{"formula": "TiN(111) with a full O layer on the sites of the next N layer and one third of the O terminated by H, versus amorphous SiO2 (4.1 OH/nm²)", "case": "initial uptake of bis(tert-butylimido)bis(dimethylamido)molybdenum with no inhibitor, precursor gas at 10 Pa", "xc": "transition-state theory on optB88-vdW//r²SCAN+rVV10 (no better than guessing on published processes)", "remark": "r2SCAN+rVV10 missed its lab check on sticking probabilities; first steps on ideal surfaces, not a film's selectivity; one patch of a glass that a learned potential made; the slab has a lower form; this approach missed its lab check on selectivity; uptake on SiO2 may be too high; uptake on oxidised TiN may be too high", "lg of the uptake rate on surface-oxidised TiN relative to that on SiO2, at 150 °C": 0.0, "lg of the uptake rate on surface-oxidised TiN relative to that on SiO2, at 250 °C": 0.0, "lg of the uptake rate on surface-oxidised TiN relative to that on SiO2, at 350 °C": 0.0}